Calculated properties

Formula	Symmetry	System	Theory	Remark	out-of-plane strain normal to (001) [%]
PbHfO3	I4/m	+2% biaxial strain in the (001) plane	PBEsol	-	-0.625
Pb4Se5Sn	No. 139	(001) plane strained biaxially by -1.5%	PBEsol	-	0.242
CGeSi2	No. 115	(001) plane strained biaxially by -2%	PBE	-	1.542
Co3Cu3La2	No. 47	(001) plane strained biaxially by +1.2%	LDA	doubtful	-1.321
Sc5GaN6	P4/mmm	-1% biaxial strain in the (001) plane	PBEsol	-	0.614
MoWO6	P4/mmm	+0.5% biaxial strain in the (001) plane	PBE	-	-0.076
Ba2O6SnTi	No. 123	(001) plane strained biaxially by -1.5%	PBEsol	-	1.039
beta-manganese dioxide	No. 136	(001) plane strained biaxially by -1.2%	PBEsol	-	0.890
Na3NbO8	No. 121	(001) plane strained biaxially by +1%	PBE	-	-1.055
cristobalite-like boron phosphate	-	(001) plane strained biaxially by +0.75%	r²SCAN	-	-0.423
ordered Hf0.5Zr0.5O2	No. 115	(001) plane strained biaxially by +2.4%	PBEsol	-	-0.893
TiNb3Ru4	P4/mmm	-3.6% biaxial strain in the (001) plane	PBE	-	7.094
BaPd2Sb2	No. 123	(001) plane strained biaxially by +2%	PBEsol	-	-1.535
ordered Sn0.1Si0.4Ge0.5	No. 119	(001) plane strained biaxially by +1.5%	PBE	-	-1.094
AsLiMn	No. 129	(001) plane strained biaxially by +0.5%	PBEsol	-	-0.324
chromatite (calcium chromate)	-	(001) plane strained biaxially by +1.5%	PBE	-	-0.724
As2BIn	No. 115	(001) plane strained biaxially by +3%	PBE	-	-2.157
scheelite SrWO4	I41/a	-3% biaxial strain in the (001) plane	r²SCAN	-	2.724
BaCo2LaO6	No. 123	(001) plane strained biaxially by +2%	PBEsol	-	-1.785
LaNaO6Zr2	No. 121	(001) plane strained biaxially by -1%	PBE	-	0.636
Cs4LiFeBr8	P4/mmm	+1.5% biaxial strain in the (001) plane	PBEsol	-	-1.281
ordered Ta0.5Nb0.5Se4	No. 89	(001) plane strained biaxially by +2.4%	PBE	-	-0.460
Ba2LiO4Sc	No. 123	(001) plane strained biaxially by +0.5%	PBEsol	-	-0.231
ordered In0.5Ga0.25Al0.25Sb	No. 115	(001) plane strained biaxially by +1.2%	PBEsol	-	-1.187
O6SnSr2Ti	No. 99	(001) plane strained biaxially by +0.75%	LDA	-	-0.540
Ba2HfO6Pb	No. 123	(001) plane strained biaxially by +2%	PBE	-	-1.046
silica	No. 139	(001) plane strained biaxially by +0.5%	r²SCAN	-	-0.456
Mn6PtNiN2	P4/mmm	+2.4% biaxial strain in the (001) plane	LDA	-	-1.069
O9Pb3Ti2Zr	No. 99	(001) plane strained biaxially by -1%	PBEsol	-	2.158
CdRbSb	No. 129	(001) plane strained biaxially by -1.2%	r²SCAN	-	1.019
ordered Sc0.25Ga0.5Al0.25N	No. 111	(001) plane strained biaxially by +1%	PBEsol	-	-1.298
white tin (tin)	-	(001) plane strained biaxially by -1%	PBEsol	-	0.613